We ran r2SCAN+rVV10 on intermetallic Ti2NbWCo2 (I4/mmm, #139) (remark: doubtful: it includes the strain energy of another functional's geometry) and found that its alloy formation enthalpy from the P4/mmm parent compounds Ti3WCo2 and Nb3WCo2 is 28.69 meV atom⁻¹.